Calculated properties

Crystal  Symmetry  Case  Theory  Remark  Result
Ag-Ni-Au-Sn compound AgNiAu3Sn  R3m, No. 160  -  r2SCAN meta-GGA  -  density ρ 13.39 g/cc; mean nearest-neighbour distance 2.740 angstrom; unit-cell parameter a 5.478 angstrom; c lattice constant 12.54 angstrom; mean bond length at the Ni site for 6-fold coordination 2.621 angstrom; mean bond length at the Au site for 6-fold coordination 2.700 angstrom
CuZnGe (copper zinc germanide)  F-43m, No. 216  -  rev-vdW-DF2  -  formation energy from the elements 0.03 eV per atom
Mn-Co-Sn compound Mn2CoSn  F-43m, No. 216  -2.4% uniaxial strain along [111]  MACE-MPA-0 (machine-learned potential)  -  energy relative to the unstrained structure 6.625 meV/atom; uniaxial stress (+ tensile, − compressive) -6.686 GPa
Ca6ZrS8 (calcium zirconium sulfide)  Fm-3m, No. 225  -  DFT (PBEsol)  -  volume 23.3 A^3/atom
Hf2V3Mn  R-3m  -  PET-OMat-S (machine-learned potential)  -  c44 41.41 GPa; ν (Hill average) 0.367; longitudinal wave velocity of the polycrystalline aggregate 4.641 km s⁻¹; transverse wave speed c_T in a polycrystalline solid 2.128 km s⁻¹; Debye characteristic temperature from elastic data 285.0 K
Cu2CoSiSe4  Fmm2, No. 42  -  SevenNet-0 (machine-learned potential)  -  bulk modulus 63 GPa
Ti3Se2 (titanium selenide)  I4/mmm, No. 139  on the lattice of Hf3Se2  r²SCAN+rVV10  -  electronic density of states near the Fermi level (within about 0.2 eV) 0.545 states/eV per atom
MnSiO3  R-3, No. 148  +0.8% biaxial strain in the (0001) plane  rigid-ion Morse (force field)  -  energy relative to the unstrained structure 1.475 meV/atom; average in-plane stress (tensile positive) 2.921 GPa
Au6Sb3Te2Se  Cm, No. 8  -  DFT (PBEsol)  without LO-TO splitting  highest optical phonon frequency at Γ 152 cm⁻¹
Cr-Au compound CrAu3  Pm-3m, No. 221  -  HSE06 hybrid DFT  -  total magnetic moment per atom 1.19 μB per atom
Zr-Mg-Al compound Zr8MgAl  P4/m, No. 83  -  DFT-LDA  -  electronic density of states near the Fermi level (within about 0.2 eV) 1.056 states/eV per atom
La3CuAl3Si2  P-62m  -  LAK  -  formation energy from the elements -0.55 eV per atom